Simulation summary

| Compound | System | Method | TS distance between the F and H atoms that become bonded [Å] | Transition-state interatomic distance of the Si–H bond broken in the reaction [Å] | Transition-state interatomic distance of the Si–F bond broken in the reaction [Å] | Minimum possible magnitude of the imaginary frequency at the saddle point [1/cm] |
|---|---|---|---|---|---|---|
| otherwise clean Si(111)-2x2 adatom structure | reaction F* + H* → HF(g) (recombinative desorption) at an adatom and the nearest rest atom (Si-F and Si-H), 1.54 nm² surface cell | r²SCAN+rVV10 | 1.13 | 1.89 | 2.12 | 591 |